DFT results

| Formula | Symmetry | Functional | Volume [Å³ per atom] |
|---|---|---|---|
| LiFe2SiP | No. 107 | r²SCAN+rVV10 | 12.9 |